Computed values

## Ir (Fm-3m), free-standing (110) slab, 1.77 nm thick,, 13 atomic layers thick, [1-10] transport direction, T = 300 K
PBEsol on rescaled r²SCAN geometries results
remark: not checked against measurements
ballistic conductance per width: 34.0 G₀/nm
ballistic conductance per cross-sectional area: 1.50 ×10¹⁵ S/m²
ratio to the bulk's ballistic conductance per area: 0.732
ratio to the bulk's conductivity (at the same constant relaxation time): 0.556

## Mo (Im-3m), free-standing 3 nm thick (111) film, 33 atomic layers, 300 K, current along [10-1]
PBEsol on rescaled r²SCAN geometries results
remark: not checked against measurements
ballistic conductance per width: 20.6 G₀/nm
ballistic conductance per cross-sectional area: 0.536 ×10¹⁵ S/m²
ratio to the bulk's ballistic conductance per area: 0.434
ratio to the bulk's conductivity (at the same constant relaxation time): 0.206